DFT results

When Pd on Ga2O3 (β) is measured, the Schottky barrier for electrons is 1.27 eV (single crystal, (010) face, 300 K, internal photoemission). With r2SCAN with HSE06 band edges, we obtain for the Pd–β-Ga2O3(001) interface (remark: this method failed its lab check) an n-type Schottky barrier of 1.42 eV and a p-type Schottky barrier of 2.77 eV.
Calculations on C54-TiSi2(111)/Si(001) interface with Sn substituted for Si (sheet concentration of 1.12×10¹⁴ atoms/cm²) with hybrid DFT (HSE06) (remark: an idealized interface; the same calculation in r2SCAN failed its lab check) yield an electron injection barrier at the contact of 0.48 eV and a p-type Schottky barrier height of 0.67 eV.
With r2SCAN+rVV10 with HSE06 band edges, we obtain for monoclinic SrBi2O4(100) with a hexagonal WN(10-10) overlayer (remark: this method failed a lab check: a barrier's change between two metals on one substrate) an n-type Schottky barrier of 2.30 eV and a p-type Schottky barrier of 1.23 eV.
Calculations on Ni2Si on Si(110), with segregated Sb with r2SCAN with HSE06 band edges (remark: this method failed its lab check) yield an n-type Schottky barrier of 0.27 eV and a p-type Schottky barrier of 0.85 eV.
Calculations on P4/mbm Hf3Ge2(110) on P-3m1 ZrS2(0001) with r2SCAN+rVV10 with HSE06 band edges (remark: this method failed a lab check: a barrier's change between two metals on one substrate) yield an n-type Schottky barrier of 0.18 eV and a p-type Schottky barrier of 1.49 eV.
With r2SCAN+rVV10 with HSE06 band edges, we obtain for orthorhombic CdP2(100) with an orthorhombic IrGe(001) overlayer (remark: this method failed a lab check: a barrier's change between two metals on one substrate) an n-type Schottky barrier of 0.99 eV and a p-type Schottky barrier of 1.13 eV.
With r2SCAN with HSE06 band edges, we obtain for the Mo3Si–BAs(110) interface (remark: this method failed a lab check: a barrier's change between two contacts on one III–V crystal; this method failed a lab check: a barrier's change between two nitrides or other such compounds on Si or Ge) an n-type Schottky barrier of 1.33 eV and a p-type Schottky barrier of 0.43 eV.
Calculations on the VPt–CdZnTe2(001) interface with r2SCAN with HSE06 band edges (remark: this method failed its lab check) yield an n-type Schottky barrier of 0.84 eV and a p-type Schottky barrier of 0.64 eV.
With r2SCAN with HSE06 band edges, we obtain for the Ti3Cu4–H-terminated diamond(111) interface (remark: this method failed its lab check) an n-type Schottky barrier of 4.45 eV and a p-type Schottky barrier of 0.85 eV.
Calculations on an Ag(001)/lithium niobate-type LiTaO3(10−10) stack with r2SCAN+rVV10 with HSE06 band edges yield an n-type Schottky barrier of 1.49 eV.
With r2SCAN+rVV10 with HSE06 band edges, we obtain for rhombohedral B(10-11) with a hexagonal MoP(10-11) overlayer (remark: this method failed a lab check: a barrier's change between two metals on one substrate) an n-type Schottky barrier of 1.34 eV and a p-type Schottky barrier of 0.71 eV.
With r2SCAN+rVV10 with HSE06 band edges, we obtain for monoclinic La2SiO5(10-1) with a cubic LaMg2(110) overlayer (remark: this method failed a lab check: a barrier's change between two metals on one substrate) an n-type Schottky barrier of 1.44 eV and a p-type Schottky barrier of 4.81 eV.